DFT results

1. interstitial germanium impurity in amorphous hydrogenated silicon-rich nitride (SiN:H, 13% H), net charge +2, mean of per-cell minimum-energy sites: r²SCAN (remark: this method missed its lab check; the glass is a bond-switching model) minimum interatomic distance to Ge 1.83 Å